Simulation summary

ZrCuKS3 in Cmcm, no. 63, (130) surface plane / r2SCAN+rVV10 / surface energy per unit area: 0.55 J/m2
VNi2Ir in P4/mmm, (111) surface / DFT-r2SCAN / surface energy per unit area: 2.40 J/m2
indium monosulfide in Pnnm, no. 58 / DFT-HSE06 / net magnetic moment μ: 0.00 μ_B/atom
MgSc2O in R-3m, no. 166, (10-14) surface plane / DFT-r2SCAN / r2SCAN molecular adsorption energy of H2O: -0.82 eV
Bi2Sc3Se in Fddd, no. 70, (102) surface plane / r2SCAN+rVV10 / vacuum work function: 3.69 eV
Al2Ag3Rb in Cmcm, no. 63 / DFT-r2SCAN / formation energy per atom: -0.10 eV/atom
spinel magnesium orthogermanate / G0W0 with the Bethe-Salpeter equation (from r2SCAN) / calculated optical band gap (G0W0-BSE): 6.08 eV / G0W0-BSE energy of the first direct exciton: 6.08 eV / calculated exciton binding energy E_b accounted for in the optical band gap: 0.45 eV; vs lab value: Mg2GeO4 (spinel, Fd-3m): optical gap = 5.1 eV (film, spectroscopic ellipsometry)
Sc3Se3S in I4132 / DFT-r2SCAN / average volume per atom: 22.0 A^3/atom
Y4ZrN5 in C2/m / DFT-r2SCAN / net magnetic moment μ: 0.00 μ_B/atom
ScSe2 in C2/m, no. 12 / DFT-r2SCAN / formation energy per atom: -1.54 eV/atom
Al16GaAs15S48 in Cm, no. 8 / optB86b-vdW / density ρ: 3.03 g/cm³ / energy above the convex hull of competing phases: 54 meV atom⁻¹
Nb6Si5 in Ibam, no. 72 / DFT-r2SCAN / formation energy per atom: -0.63 eV/atom
CuSrTeF in P4/nmm, no. 129 / DFT-r2SCAN / average volume per atom: 20.7 A^3/atom
lanthanum orthoantimonate in P21/c, no. 14 / r2SCAN+rVV10 / formation energy per atom: -2.50 eV/atom
zavaritskite (bismuth oxyfluoride) / DFT-HSE06 / calculated electronic band gap: 4.51 eV; vs lab value: band gap = 3.6 eV (direct)
GaRhY2 in Fm-3m, no. 225 / DFT-r2SCAN / density ρ: 6.79 g/cm³ / energy above the convex hull of competing phases: 97 meV atom⁻¹ / cohesive energy (E_coh): 4.85 eV/atom / DOS(E_F): 0.49 per eV per atom